DFT results

r²SCAN+rVV10 predicts that CuF2O2 [#12] has an in-plane m_e* of 13 m₀, an electron density-of-states effective mass of 20 m₀, a CB effective density of states at room temperature of 2.3e+21 per cm³, an E(next same-spin CB) − E(lowest CB) of 0.00 eV, an energy offset to the CBM of the other spin channel of 1.55 eV and a hole mass of 12 m₀.